Si diffusion along the Σ5 (310)[001] symmetric tilt grain boundary in fcc Cu
functional: RPBE
remark: the same calculation in r2SCAN missed its lab check
segregation energy referenced to the solute's lowest-energy site in bulk Cu (negative values favor segregation): -0.31 eV